Simulation summary

Q: What does RPBE ΔSCF on r2SCAN+rVV10 geometries give for a C atom (in CH3Ga; bonded to 3 H and Ga) of reacted GaMe3 (split into CH3Ga (on Pd) and 2 × CH3 (on Pd)) on bare (111)-oriented palladium surface (adsorbed at an areal density of 0.95/nm²) (remark: not checked against measurements; other products may be lower)?
A: The C 1s CLS (ref.: C bonded to 3 H and Ga in GaMe3 gas, WF of adsorbate-free surface added) is -0.82 eV.